Task: estimate the r²SCAN ΔSCF result for an O atom (bonded to 1 Si at 1.66 Å and 3 W at 2.12 to 2.34 Å; 2.8 Å from the defect's centre; 1.5 Å outside the electrode's outer plane) at interstitial O (1.2 Å outside the electrode's outer plane) in a stack of amorphous SiO₂ sandwiched between W(110) electrodes with 1.8 additional O atoms/nm² (remark: atoms' shifts narrowly missed their lab check; one small model of the interface; the stack has a lower, rebuilt form; the oxide's binding energies are probably too high).
Answer: O 1s BE (vs. EF, calibrated to one measured line) 531.94 eV

Task: estimate the r²SCAN+rVV10 result for one C atom on free-standing graphene with a Stone-Wales defect (landing-site geometry) (remark: bonds of the sheet break open).
Answer: absolute height relative to the sheet midplane 1.31 Å, Bader effective charge of C -0.12 e, magnetic moment in the PAW sphere of C 0.12 Bohr magnetons, shortest distance from the guest C to the sheet's C 1.39 Å, maximal single-atom displacement in the host sheet 0.97 Å and net spin magnetic moment μs 0.00 Bohr magnetons

Q: What does CCSD(T)//ωB97X-D3(BJ) give for gaseous Ir(allyl)(CO)2 (name: (allyl)dicarbonyliridium) (remark: not checked against measurements)?
A: The ionization energy without geometry relaxation is 8.27 eV, the adiabatic IE is 8.13 eV, the E(neutral) − E(anion) with both at the neutral equilibrium geometry is 0.29 eV, the EA_adiab is 0.62 eV and the VDE (anion) is 0.84 eV.

Q: What does PBEsol on r²SCAN geometries give for the recoil ejection of N from the surface of N/Cu(111) at a coverage of 13.7 atoms/nm² (nitrogen at the very top of the slab, attached through 4 N–Cu bonds, recoiling perpendicularly outward, 0 K, 0.66 nm² cell) (remark: the same calculation in r2SCAN missed its lab check on differences between elements' cohesive energies)?
A: The ΔE for removal of neutral N to infinity (all atoms frozen) is 6.47 eV.

Q: What does harmonic transition-state theory on rev-vdW-DF2 give for the reaction CoCp(CO)2* → CoCp(CO)* + CO* on Si-terminated CoSi2(111) precovered with 16.1 Si per nm² (1.49 nm² cell) (remark: this method missed its lab check on clean surfaces' barriers; may be too fast, as any rise to the separated fragments isn't counted)?
A: The log10 of the forward rate constant in s⁻¹ at 200 °C is 4.6, the log10 of the forward rate constant in s⁻¹ at 300 °C is 6.2, the log10 of the forward rate constant in s⁻¹ at 400 °C is 7.3 and the log10 of the reactive sticking probability at 300 °C is -4.8.

Q: What does r²SCAN+rVV10 give for the band of the bend of OH bonded to Ga and In (the 2nd highest in wavenumber of 4 such; one mode per cell) at the reacting site before the step O-H* + O-AlCl2* → (O)2AlCl* + HCl (earlier: AlCl3 monomer binds at O-H and loses Cl as HCl) on amorphous InGaZnO4 with 6.9 OH per nm² (1.2 nm² cell) (remark: not checked against measurements; one small patch, and a learned potential made the glass; other bonds also changed, which the equation doesn't show)?
A: The IR band intensity per simulation cell (electric field along the surface normal) is 13 km/mol.

Q: What does optB88-vdW//rev-vdW-DF2 give for the reaction Co(Me-amd)2* → Co(CH3NC(CH3)NCH2)(Me-amd)* + H* on Co/Si-terminated CoSi(100) precovered with 2.6 Me-amd per nm² (1.56 nm² cell, Me-amd: N,N'-dimethylacetamidinate) (remark: the same calculation in rev-vdW-DF2 missed its lab check on clean surfaces' barriers; the surface itself rearranges; the layer rearranges into a higher form than its reference, and a lower one may exist)?
A: The activation energy from the adsorbed reactant is 0.71 eV.

Task: estimate the rev-vdW-DF2 result for cyclo[CH2CH2CH2CH2CH2] adsorbed on Al-terminated NiAl(100).
Answer: vibrational zero-point energy change accompanying adsorption -0.03 eV, adsorbate net charge from Bader charge analysis -0.12 e, ΔΦ upon adsorption (1 adsorbate per 1.0 nm²) -0.40 eV and highest adsorbate normal-mode frequency (harmonic approximation) 2993 cm⁻¹